DFT results

the reaction Ru(chd)(CO)3* → Ru(cyclo[CH2CHCHCHCHCH])(CO)3* + H* on Ru(0001) precovered with 1.3 chd per nm², 1.59 nm² cell, chd: 1,3-cyclohexadiene / r²SCAN+rVV10//rev-vdW-DF2 (remark: the same calculation in rev-vdW-DF2 missed its lab check on clean surfaces' barriers; the search may have missed a lower arrangement of the layer) / activation barrier from the adsorbed reactant 0.70 eV / energy of the transition state relative to the gas-phase reactant -3.66 eV / energy of the transition state less that on the clean surface, both relative to the gas 0.22 eV
decomposition of surface-bound BH2Cl to surface-bound BH2 and chlorine adatom on Mo(321) / RPBE//rev-vdW-DF2 / activation barrier from the adsorbed reactant 0.05 eV / energy of the transition state relative to the gas-phase reactant -1.95 eV
the reaction MoCl4* → MoCl3* + Cl* on Si-terminated Mo3Si(110) / optB88-vdW//rev-vdW-DF2 (remark: the same calculation in rev-vdW-DF2 missed its lab check; it probably has a faster way to split) / activation barrier from the adsorbed reactant 0.17 eV / energy of the transition state relative to the gas-phase reactant -3.04 eV
COOH* → CO2* + H* on the Ni/Si-terminated NiSi(010) surface (lattice parameters b < a < c) / optB88-vdW//rev-vdW-DF2 (remark: the same calculation in rev-vdW-DF2 missed its lab check) / activation barrier from the adsorbed reactant 0.54 eV
reaction SiH2Cl2* → SiHCl2* + H* on Si-terminated CoSi2(111) precovered with 6.3 CH2CHCH2 per nm², A = 1.12 nm² / r²SCAN+rVV10//rev-vdW-DF2 (remark: the same calculation in rev-vdW-DF2 missed its lab check on clean surfaces' barriers; the surface itself rearranges; the search may have missed a lower arrangement of the layer; the barrier may be too low, as DFT didn't follow the whole path; a lower path may have been missed) / activation barrier from the adsorbed reactant 2.31 eV / energy of the transition state relative to the gas-phase reactant 1.88 eV
splitting of surface-bound BO into adsorbed boron and oxygen atoms on Si-terminated TaSi2(10-12) / rev-vdW-DF2 (remark: this method missed its lab check) / activation barrier from the adsorbed reactant 0.72 eV
surface reaction cyclo[CH2CH2CH2CH2CH2CH2CHCH](ads) → cyclo[CH2CH2CH2CHCH2CH2CHCH](ads) + H(ads) on Ir(111) / optB88-vdW//rev-vdW-DF2 (remark: the same calculation in rev-vdW-DF2 missed its lab check) / activation barrier from the adsorbed reactant 0.99 eV / energy of the transition state relative to the gas-phase reactant -0.70 eV
elementary step CO2* → CO* + O* on the Si-terminated (011) surface of MnP-type RhSi (axes b < a < c) / r²SCAN+rVV10//rev-vdW-DF2 (remark: the same calculation in rev-vdW-DF2 missed its lab check) / activation barrier from the adsorbed reactant 0.70 eV / energy of the transition state relative to the gas-phase reactant -0.21 eV